Calculations on Ca2NiAu (Pmma) with r2SCAN meta-GGA yield a net spin moment of 0.00 μB/atom.
Calculations on CaPbMg14Te16 (P-4m2) with r2SCAN meta-GGA yield an elastic shear modulus of 10 GPa and an E-modulus of 27 GPa.
With r2SCAN meta-GGA, we obtain for NaLiTe (Pnma) a splitting between the top two valence bands at the VBM of 0.12 eV.
With r2SCAN meta-GGA, we obtain for the (22-41) surface of YHfTaB6 (P-6m2) a surface formation energy of 2.78 J/m2.
With B3LYP, we obtain for Zn8Be8Ge16PN31 (P1) an E_form of -0.33 eV per atom.
Calculations on Hf3TaWSi3N (P-6c2) with r2SCAN meta-GGA yield a mean atomic volume of 15.0 Å^3/atom.
With r2SCAN meta-GGA, we obtain for Zr3Ta2N6 (R-3m) a mean atomic volume of 12.4 Å^3/atom.
With r2SCAN+rVV10, we obtain for Sc29S35 (R-3) a mean atomic volume of 19.2 Å^3/atom.